Calculated properties

hybrid DFT (HSE06) run on zircon-type ZrSiO4, F_O center, charge 0, spin 1/2, about Cs symmetry, nucleus: Si with 4 O at 1.63 to 1.64 Å, 3.65 Å from the atom with the most spin (remark: this charge is never the stable one; the isotropic part lacks core polarization) finished: ²⁹Si a_iso = -13.8 MHz, b(²⁹Si) (A∥ = a + 2b) = -0.53 MHz
r2SCAN+rVV10 run on bare α-Al2O3(0001), etch step CF3I(g) → CF3 (on 1 O) + I (on 1 Al), with the surface's O-Al and O-Al formed (CF3I breaking its C-I bond), 1.37 nm² cell (remark: the saddle may be that of another motion) finished: zero-point contribution to the activation barrier measured from the adsorbed reactant = 0.00 eV, ZPE correction to the transition-state energy relative to the separated reactants = 0.01 eV
LAK on r2SCAN geometries run on amorphous oxide of Ga and Zn in the atomic ratio 1:2, O atom (bonded to 1 Ga and 2 Zn; 3.93 Å from the defect) at interstitial H (charge +1; as a hydroxyl; nearest metals Ga at 2.4 Å, Zn at 2.5 Å, Zn at 2.5 Å, Zn at 2.7 Å and Zn at 2.7 Å) (remark: such values missed their lab check; a learned potential made the glass; includes a lasting rearrangement of the glass) finished: ¹⁷O NMR quadrupolar coupling parameter C_Q = 5.01 MHz
BEEF-vdW on rev-vdW-DF2 geometries run on bare NiAl(110), ordered monolayer of the phosphonic acid C12H24F3O3P (R-PO(OH)2 → RPO3H* + ½ H2, R = 12,12,12-trifluorododecyl) (remark: this kind of calculation missed its lab check) finished: energetically most favorable coverage on a per-molecule basis (out of 2.89, 3.46 and 4.33) = 4.33 molecules/nm²
HSE06 on r2SCAN geometries run on Se-doped InSb (F-43m, 4.5×10²⁰ cm⁻³, 3.12% of Sb sites substituted), periodic impurity array (q = 0), undoped r2SCAN+rVV10 latt. params., w/o SOC (remark: not checked against measurements) finished: dopant-induced VB edge shift (host-core reference) = -0.067 eV, valence-band-edge spectral weight after doping = 97 %, VBM weight on Se = 1.0 %, ΔE_CBM (doped minus undoped, host cores aligned) = -0.194 eV, conduction-band-edge spectral weight after doping = 89 %, Se-projected weight of the conduction-band edge = 2.0 %
optB88-vdW//rev-vdW-DF2 run on Co(tmeda)(C2H4)Cl adsorbed on Co(0001), tmeda: tetramethylethylenediamine (remark: the same calculation in rev-vdW-DF2 missed its lab check; a bond is so stretched that an adsorbate may be little more than its pieces; some starts fell apart, so it may be short-lived) finished: ΔEf (vs. Co(s), CH4(g), NH3(g), HCl(g), H2(g)) = 5.08 eV
r2SCAN molecular dynamics run on reconstructed amorphous InGaZnO4 with OH, plus 5.2 HF per nm², recoil ejection of Zn(OH2) from the surface, Zn(OH2) launched outward along the surface normal with 14.45 eV, all its atoms at one velocity, 2 Zn-O and 2 Zn-F surface bonds, Zn 2.09 Å below the highest atom, 1.16 nm² cell at 0 K, single run, the outgoing fragment being the kicked atoms with any ligands still hanging on, minus any that broke away (remark: may be off, as the trajectory didn't conserve energy well; a learned potential made the glass) finished: E_kin,n of the outgoing fragment at 94.3 fs = 0.77 eV, E_kin,n of the outgoing fragment at 126.86 fs = 0.78 eV, E_kin,n of the outgoing fragment at 177.81 fs = 0.23 eV, E_kin,n of the outgoing fragment at 235.62 fs = 0.73 eV
RPBE run on Nb at the (11-23)[1-100] symmetric tilt grain boundary in hcp Ru, one solute atom per 0.83 nm² (remark: the same calculation in r2SCAN missed its lab check) finished: ΔE_seg for the most stable segregation site, bulk Ru substitutional reference (negative = attractive) = -0.82 eV